Boltzmann equation in PBEsol gives corundum-type Ga2O3 (temperature: 300) a mean lattice thermal conductivity in PBEsol at 300 K of 14.67 W/(m K). Experiment gives Ga2O3 (β, C2/m) a thermal conductivity of 0.2 W/(cm K), or 20 W/(m K).

Boltzmann equation in PBEsol gives tetragonal ordered Ge0.25Si0.75 in I-42d (temperature: 300) a mean lattice thermal conductivity in PBEsol at 300 K of 57.9 W/(m K). In experiments on Ge0.25Si0.75 (alloy, amorphous), the thermal conductivity is 0.76 W/(m K) (film, differential 3-omega).

Boltzmann equation in PBEsol gives CeThRh2Sb2 in P-4m2 (temperature: 300) a mean lattice thermal conductivity in PBEsol at 300 K of 2.30 W/(m K).

Boltzmann equation in PBEsol gives hexagonal LuCsO2 in P63/mmc (temperature: 300) a mean lattice thermal conductivity in PBEsol at 300 K of 7.17 W/(m K).

Boltzmann equation in PBEsol gives rhombohedral ThCeO4 in R-3m (temperature: 300) a mean lattice thermal conductivity in PBEsol at 300 K of 10.7 W/(m K).

Boltzmann equation in PBEsol predicts that trigonal UGa2O6 in P-31m (temperature: 300) has a mean lattice thermal conductivity in PBEsol at 300 K of 12.5 W/(m K).

Boltzmann equation in PBEsol predicts that monoclinic HgZrAs2O8 in C2/m has a mean lattice thermal conductivity in PBEsol at 300 K of 2.03 W/(m K).

Boltzmann equation in PBEsol gives ullmannite-type IrSbSe (temperature: 300) a mean lattice thermal conductivity in PBEsol at 300 K of 19.2 W/(m K).

Boltzmann equation in PBEsol predicts that kyawthuite (BiSbO4) in C2/c has a mean lattice thermal conductivity in PBEsol at 300 K of 6.39 W/(m K).

Boltzmann equation in PBEsol gives chalcopyrite CuBSe2 in I-42d (temperature: 300) a mean lattice thermal conductivity in PBEsol at 300 K of 8.30 W/(m K).